First-principles data

| compound | case | method | remark | largest displacement of Mg from its ideal site [Å] | largest displacement of O from its ideal site [Å] |
|---|---|---|---|---|---|
| Be-doped rock-salt MgO (8 Be replacing Mg in 16 formula units) | SQS, no configurational averaging, zero stress, space group: P1 | r2SCAN+rVV10 | not checked against measurements; the rock-salt cell is probably only metastable; the rock-salt cell is far from its ideal form | 0.59 | 1.33 |